Simulation summary

| Crystal | Space group | Theory | Result |
|---|---|---|---|
| Tl6UO12 | R-3 | r²SCAN | bulk elastic modulus 133 GPa |
| NaAgPb2Cl6 | R3 | r²SCAN shifted to the HSE06 gap+SOC | optical absorption edge at 1 μm⁻¹ (direct transitions only) 3.72 eV; calculated optical absorption onset relative to Eg 0.04 eV; optical absorption edge at 10 μm⁻¹ (direct transitions only) 4.27 eV; absorption coefficient at 589 nm from direct transitions 0.00 per μm; ideal solar cell efficiency for a 0.5 μm thick absorber with direct absorption only 0.4 % |